amorphous SiO2 of low density, reaction Si-O + HF → Si-F + H-O of one molecule with one Si-O bond, mean over 3 typical bonds
functional: PBE0-D3(BJ) on r2SCAN+rVV10 geometries
remark: the same calculation in r2SCAN+rVV10 missed its lab check on reaction energies; the glass is a bond-switching model; at some sites the attacked bond doesn't fully break
energy of the product minus that of the free molecule plus the empty glass: 0.48 eV

the gas-phase dissociative electron attachment e⁻ + GeH2Br → GeHBr⁻ + H
functional: CCSD(T)//ωB97X-D3(BJ)
remark: not checked against measurements
0 K thermochemical threshold energy: 0.52 eV

Sr2PbGe2 (Cmmm), at the r2SCAN equilibrium geometry, lattice constants ordered a < c < b
functional: PBEsol + Boltzmann transport with a constant relaxation time
remark: the same calculation in r2SCAN missed its lab check on Hall coefficients for a constant mean free path; a component's sign depends on the scattering that is assumed
ordinary low-field Hall coefficient RH for B ∥ a at 295 K (negative for electrons): 0.898 ×10⁻¹⁰ m³/C
initial slope dρ_H/dB of the ordinary Hall resistivity for B ∥ b at 295 K (negative if electron-like): -0.615 ×10⁻¹⁰ m³/C
ordinary Hall coefficient R0 in the low-field limit (T = 295 K, H ∥ c, negative for electrons): 3.23 ×10⁻¹⁰ m³/C
directionally averaged low-field Hall coefficient R0 at T = 295 K: 1.17 ×10⁻¹⁰ m³/C

amorphous multicomponent oxide with In, Ga and Zn cations in a mole ratio of 1:4:1, Ga atom (neighbours O at 1.87, 1.88, 1.90, 2.01 and 2.21 Å; nearest metal Ga at 3.08 Å; 4.47 Å from the defect) at an O vacancy (charge +1; the missing O was bonded to 1 In and 2 Ga; nearest metals Ga at 1.8 Å, Ga at 2.0 Å, In at 3.1 Å, Ga at 3.2 Å and Zn at 3.3 Å)
functional: LAK on r2SCAN geometries
remark: not checked against measurements; a learned potential made the glass; the isotropic part lacks core polarization; this form is never the stable one in HSE06
⁶⁹Ga isotropic hyperfine coupling constant: 77.6 MHz
smallest-magnitude principal value of the ⁶⁹Ga hyperfine tensor: 75.3 MHz
intermediate-magnitude principal component of the gallium-69 hyperfine interaction: 75.9 MHz
⁶⁹Ga hyperfine principal value (largest in magnitude): 81.5 MHz

reaction Mo(N(CH3)2)4* + H* → Mo(N(CH3)2)3* + HN(CH3)2* on Mo(321)
functional: harmonic transition-state theory on RPBE//rev-vdW-DF2
remark: the barrier may be far too high, as the path may not begin at the reactant's lowest pose; only an estimate, as no saddle converged; further bonds break past the saddle
log10 of the forward rate constant in site⁻¹ s⁻¹ at 200 °C and unit coverages: 3.6
log10 of the forward rate constant in site⁻¹ s⁻¹ at 300 °C and unit coverages: 5.1
log10 of the forward rate constant in site⁻¹ s⁻¹ at 400 °C and unit coverages: 6.3
log10 of the reverse reaction rate per site in s⁻¹ at unit coverages and 300 °C: -5.8

h-BN (P63/mmc), interstitial Na
functional: DD-RSH-CAM
remark: a lower state may be missing; this method missed its lab check on levels
emission FWHM at 300 K for hole capture in charge state 0: 0.74 eV

step from PtCl* + H* to Pt* + HCl* on the PtSi(011) slab terminated by silicon (axes chosen so that c > a > b)
functional: r2SCAN+rVV10//rev-vdW-DF2
remark: this method puts whole depositions too far uphill
ΔE_rxn (species adsorbed separately): 1.88 eV

rutile TiO2 supercell (8 formula units) with 1 Be and 1 W substituting for Ti atoms, lowest-energy configuration found, relaxed to zero stress, space group P1, parent rutile axes with a ≤ b
functional: LDA
remark: not checked against measurements; the rutile cell is partly reconstructed; the cell is polar, so this may be a frozen ferroelectric's response; undoped rutile TiO2 comes out much too soft; includes local shifts around the defects
ionic contribution to the polarization based on formal charges: 22.3 μC/cm2

hydrogen-terminated silicon (111) with one Si-H bond per top-layer atom, etch step (*Si)SiH2F + H2O(g) → *SiH + SiH2F(OH)(g) (H2O breaking the last Si-Si back bond), in-plane cell area of 1.15 nm²
functional: transition-state theory on HSE06-D3(BJ)//r2SCAN+rVV10 with a ωB97M-V cluster correction
remark: r2SCAN+rVV10 missed its lab check on barriers
log₁₀[r(1 Torr, 25 °C)/s⁻¹] for reaction from the gas phase (r per free site): -15.8
log₁₀[r(1 Torr, 250 °C)/s⁻¹] for reaction from the gas phase (r per free site): -8.1
log₁₀[r(1 Torr, 600 °C)/s⁻¹] for reaction from the gas phase (r per free site): -3.9
log10(k/s⁻¹) for barrier crossing from the adsorbed state at 25 °C: -9.0

H/Si0.5Ge0.5(100)-(2×1) at a coverage of one H on each dimer atom, etch step (*Ge)(*Si)Si(OH)2 + H2O(g) → (*Ge)Si(OH)3 + *SiH (H2O breaking the Si-Si back bond; once the site has reacted with 1 H2O), at the Si that starts bonded to O at 1.64, O at 1.65, Si at 2.36 and Ge at 2.41 Å, whose 2.36 Å bond breaks, 1.22 nm² cell
functional: HSE06-D3(BJ)//r2SCAN+rVV10 with a ωB97M-V cluster correction
remark: r2SCAN+rVV10 missed its lab check on barriers; one random arrangement of the alloy
activation energy from the adsorbed state: 1.31 eV
transition-state energy relative to the separated reactants: 0.86 eV
reverse barrier height: 1.88 eV

CH3C adsorbed on W(110), A = 1.14 nm²
functional: optB88-vdW//rev-vdW-DF2
mean energy of formation per adsorbate from CH4(g) and H2(g) at 0.9 per nm²: 0.48 eV
mean energy of formation per adsorbate from CH4(g) and H2(g) at 3.5 per nm²: 0.40 eV
mean energy of formation per adsorbate from CH4(g) and H2(g) at 5.3 per nm²: 0.63 eV
mean energy of formation per adsorbate from CH4(g) and H2(g) at 7.0 per nm²: 0.70 eV
mean energy of formation per adsorbate from CH4(g) and H2(g) at 8.8 per nm²: 0.91 eV
mean energy of formation per adsorbate from CH4(g) and H2(g) at 9.7 per nm²: 1.09 eV

the reaction CH3CH* → CH2CH* + H* on Si-terminated TaSi2(10-12)
functional: r2SCAN+rVV10//rev-vdW-DF2
remark: not checked against measurements
ΔE_rxn (species adsorbed separately): -0.18 eV